DFT results

BaCaHf2O6 [P4/mmm]; LDA (remark: doubtful: it includes the strain energy of another functional's geometry); ΔEf -3.71 eV per atom
Sn3SiO8 [Immm]; PBE; ΔEf -1.72 eV per atom
MoWTe4 [P-3m1]; MACE-MPA-0 (machine-learned potential) (remark: doubtful: it includes the strain energy of another functional's geometry); ΔEf -0.20 eV per atom
YScIn2N4 [Cm]; PBEsol (remark: doubtful: it includes the strain energy of another functional's geometry); ΔEf -0.89 eV per atom
ordered Sc0.5Ga0.5N [P4/mmm]; r2SCAN; ΔEf -1.12 eV per atom
GeSi6C7 [R3m]; rev-vdW-DF2; ΔEf 0.63 eV per atom
InCu3PdV3 [P4mm]; LDA; ΔEf 0.05 eV per atom
NiCoSi [F-43m]; WC (remark: doubtful: it includes the strain energy of another functional's geometry); ΔEf -0.07 eV per atom